Task: estimate the r2SCAN molecular dynamics result for a primary Si recoil in silicon carbide (SiC) [P63mc] (4H, one of the symmetry-inequivalent sites, CN = 4 (C), 192-atom box, 0 K, E_PKA = 24.8 eV, directed away from a NN ~3° off the bond line, 69° to the closest NN direction, 69° to c, impact parameter b = 1.6 Å for C at 3.2 Å downrange, single run).
Answer: final N_vac(C) 0.00, final N_vac(Si) 1, number of displaced atoms remaining (interstitial, off-site or antisite) 1, like-atom replacement count 0.00 and final displacement of the primary knock-on atom 3.7 Å